First-principles data

Within r2SCAN+rVV10, the reaction [C6H6N]* + MoO2Cl2 → Cl* + [C6H6N]MoO2Cl at a full inhibitor layer of aniline (bound by aniline → C6H6N* + ½ H2; 3.5 per nm²) on 0.50 ML O/W(110) in the (2×1) phase (3-fold hollow sites) (1.70 nm² supercell) (remark: an unconfirmed saddle) is found to have a q_Bader of the reacting W atom at the transition state of 0.47 e, a q_Bader of the reacting N atom at the transition state of -1.25 e, a q_Bader of the reacting Mo atom at the transition state of 2.45 e and a q_Bader of the reacting Cl atom at the transition state of -0.61 e.